Task: estimate the r2SCAN+rVV10 result for PtIrBr7 [P-1].
Answer: ρ_calc 6.56 g/cm^3, energy above the convex hull of competing phases 46 meV/atom and cohesive energy (E_coh) 2.98 eV/atom

Q: What does DFT (r2SCAN) give for ScAgC [C2/m]?
A: The ρ_calc is 5.59 g/cm^3, the energy above the convex hull of competing phases is 197 meV/atom, the cohesive energy (E_coh) is 5.04 eV/atom and the density of states at the Fermi level is 0.33 per eV per atom.

Task: estimate the r2SCAN+rVV10 result for InGaTe3 [Cm].
Answer: ρ_calc 5.61 g/cm^3 and cohesive energy (E_coh) 3.02 eV/atom

Task: estimate the DFT (r2SCAN) result for Tl2Cu4Co2S5 [I4/mmm].
Answer: ρ_calc 6.67 g/cm^3, cohesive energy (E_coh) 3.71 eV/atom and density of states at the Fermi level 0.221 per eV per atom

Q: What does DFT (r2SCAN) give for MgAl2Se4 [R-3m]?
A: The ρ_calc is 3.79 g/cm^3, the energy above the convex hull of competing phases is 29 meV/atom and the cohesive energy (E_coh) is 3.85 eV/atom.

Q: What does DFT (r2SCAN) give for MnFeCo2Al3 [I4mm]?
A: The ρ_calc is 6.20 g/cm^3, the cohesive energy (E_coh) is 4.37 eV/atom and the density of states at the Fermi level is 0.409 per eV per atom.

Q: What does r2SCAN+rVV10 give for AlZrMoS5 [R3m] (spin-unpolarized)?
A: The ρ_calc is 3.96 g/cm^3, the cohesive energy (E_coh) is 5.23 eV/atom and the density of states at the Fermi level is 0.315 per eV per atom.

Task: estimate the DFT (r2SCAN) result for CuSc2O4 [P21/c].
Answer: ρ_calc 4.50 g/cm^3, energy above the convex hull of competing phases 63 meV/atom and cohesive energy (E_coh) 6.24 eV/atom

Task: estimate the DFT (r2SCAN) result for SrNi4Si [P42/mnm].
Answer: ρ_calc 6.33 g/cm^3, energy above the convex hull of competing phases 95 meV/atom, cohesive energy (E_coh) 4.42 eV/atom and density of states at the Fermi level 0.58 per eV per atom

Q: What does DFT (r2SCAN) give for Li2Y2FeS5 [P-1]?
A: The ρ_calc is 3.18 g/cm^3, the energy above the convex hull of competing phases is 26 meV/atom, the cohesive energy (E_coh) is 4.87 eV/atom and the density of states at the Fermi level is 0.19 per eV per atom.

Q: What does DFT (r2SCAN) give for Cu3Zn2O5 [C2]?
A: The ρ_calc is 5.91 g/cm^3, the energy above the convex hull of competing phases is 84 meV/atom and the cohesive energy (E_coh) is 3.92 eV/atom.

Q: What does DFT (r2SCAN) give for Ti6CuGa [P4/mmm]?
A: The ρ_calc is 5.44 g/cm^3, the energy above the convex hull of competing phases is 19 meV/atom, the cohesive energy (E_coh) is 4.55 eV/atom and the density of states at the Fermi level is 0.72 per eV per atom.

Q: What does r2SCAN+U give for Cu3MgSi4O12 [Pmc21]?
A: The ρ_calc is 3.66 g/cm^3 and the energy above the convex hull of competing phases is 41 meV/atom.

Q: What does r2SCAN+rVV10 give for silicon diselenide [P42/nmc] (spin-unpolarized)?
A: The ρ_calc is 4.21 g/cm^3 and the cohesive energy (E_coh) is 3.86 eV/atom.
In the lab, SiSe2 (Ibam) shows a density of 3.65 g/cm³. In the lab, SiSe2 (phase not stated) shows a cohesive energy of 3.61 eV per atom (heats of formation).

Q: What does DFT (r2SCAN) give for Mg2Al2O5 [Imma]?
A: The ρ_calc is 3.60 g/cm^3, the energy above the convex hull of competing phases is 36 meV/atom and the cohesive energy (E_coh) is 5.91 eV/atom.

Task: estimate the DFT (r2SCAN) result for GaSi [R-3m].
Answer: ρ_calc 3.76 g/cm^3, energy above the convex hull of competing phases 114 meV/atom, cohesive energy (E_coh) 3.64 eV/atom and density of states at the Fermi level 0.23 per eV per atom

Task: estimate the DFT (r2SCAN) result for NiAs-type RhBi.
Answer: ρ_calc 12.32 g/cm^3, energy above the convex hull of competing phases -27 meV/atom, cohesive energy (E_coh) 4.05 eV/atom and density of states at the Fermi level 0.59 per eV per atom
In the lab, it shows a density of 12.65 g/cm³ (pycnometric).

Q: What does DFT (r2SCAN) give for SrCuAsF7 [P21/c]?
A: The ρ_calc is 3.86 g/cm^3, the energy above the convex hull of competing phases is 25 meV/atom and the cohesive energy (E_coh) is 4.19 eV/atom.

Task: estimate the r2SCAN+rVV10 result for TiSnWO7 [R-3m].
Answer: ρ_calc 5.74 g/cm^3, energy above the convex hull of competing phases 285 meV/atom and cohesive energy (E_coh) 5.92 eV/atom

Task: estimate the r2SCAN+rVV10 result for ScC3Bi4 [P3].
Answer: ρ_calc 8.16 g/cm^3, energy above the convex hull of competing phases 35 meV/atom, cohesive energy (E_coh) 4.87 eV/atom and density of states at the Fermi level 0.18 per eV per atom

Q: What does r2SCAN+rVV10 give for CsRbKAuPb3Sn [P21/m]?
A: The ρ_calc is 6.35 g/cm^3, the energy above the convex hull of competing phases is -4 meV/atom and the cohesive energy (E_coh) is 2.75 eV/atom.

Task: estimate the DFT (r2SCAN) result for BaRh2Si2 [C2/c].
Answer: ρ_calc 6.38 g/cm^3, energy above the convex hull of competing phases 73 meV/atom, cohesive energy (E_coh) 5.34 eV/atom and density of states at the Fermi level 0.46 per eV per atom

Task: estimate the DFT (r2SCAN) result for AgCuPdO2 [P2].
Answer: ρ_calc 8.03 g/cm^3, energy above the convex hull of competing phases 123 meV/atom, cohesive energy (E_coh) 3.76 eV/atom and density of states at the Fermi level 0.35 per eV per atom

Q: What does r2SCAN+rVV10 give for Ru2Pd3Sb5 [P21/c]?
A: The ρ_calc is 9.79 g/cm^3, the energy above the convex hull of competing phases is 44 meV/atom, the cohesive energy (E_coh) is 4.39 eV/atom and the density of states at the Fermi level is 0.46 per eV per atom.

Task: estimate the DFT (r2SCAN) result for thallium(III) oxide [Ia-3].
Answer: ρ_calc 10.18 g/cm^3, cohesive energy (E_coh) 3.32 eV/atom and density of states at the Fermi level 0.048 per eV per atom
When it is measured, the density is 10.3 g/cm³ (powder, O/Tl atomic ratio 1.52, activated at 300-400 C, pycnometry in toluene) and the cohesive energy is 3.12 eV per atom (heats of formation).

Q: What does DFT (r2SCAN) give for LiSrCuO2 [Cm]?
A: The ρ_calc is 4.58 g/cm^3, the energy above the convex hull of competing phases is 38 meV/atom and the cohesive energy (E_coh) is 4.54 eV/atom.

Q: What does DFT (r2SCAN) give for CrGa2 [P4/mmm]?
A: The ρ_calc is 6.60 g/cm^3, the cohesive energy (E_coh) is 3.11 eV/atom and the density of states at the Fermi level is 0.408 per eV per atom.

Q: What does DFT (r2SCAN) give for SrCu3SbO5 [P-1]?
A: The ρ_calc is 5.58 g/cm^3, the energy above the convex hull of competing phases is 94 meV/atom and the cohesive energy (E_coh) is 4.44 eV/atom.

Q: What does DFT (r2SCAN) give for AuCu3-type lanthanum tristannide?
A: The ρ_calc is 7.43 g/cm^3, the energy above the convex hull of competing phases is 3 meV/atom, the cohesive energy (E_coh) is 3.99 eV/atom and the density of states at the Fermi level is 0.71 per eV per atom.

Q: What does r2SCAN+rVV10 give for K3SbTe4 [I-43m]?
A: The ρ_calc is 4.14 g/cm^3, the energy above the convex hull of competing phases is 20 meV/atom and the cohesive energy (E_coh) is 2.76 eV/atom.

Q: What does DFT (r2SCAN) give for RuOs3O8 [Immm]?
A: The ρ_calc is 10.43 g/cm^3, the energy above the convex hull of competing phases is -4 meV/atom, the cohesive energy (E_coh) is 5.55 eV/atom and the density of states at the Fermi level is 0.37 per eV per atom.

Task: estimate the DFT (r2SCAN) result for iron diselenide [P-421m].
Answer: ρ_calc 4.68 g/cm^3, energy above the convex hull of competing phases 169 meV/atom and cohesive energy (E_coh) 3.39 eV/atom
Experimentally, FeSe2 (ferroselite, Pnnm) has a density of 7.134 g/cm³ (298 K, X-ray cell volume).